Calculated properties

crystal & symmetry & system & method & result \\
\hline
Cd2Hg5Te7 & R3m & In substituting for Hg (site 3 of 5), 20% In & AM05 & calculated ε(lowest unoccupied) − ε(highest occupied) 0.000 eV \\
ZrSeTe & P3m1, No. 156 & - & MS2 & density of states within about 0.2 eV of the Fermi energy 0.224 states/eV per atom; Fermi-surface average of v_F 4.200 10⁵ m/s \\
ordered Sc0.6Al0.4N(110) slab & I4/mmm, No. 139 & 8.7 Å thick & PBEsol & VBM depth below vacuum 3.65 eV \\
CuGaO2 & Pna21, No. 33 & V_{Ga}^{0} center, 32-atom supercell & PBEsol & largest atomic spin magnetic moment 0.341 Bohr magnetons \\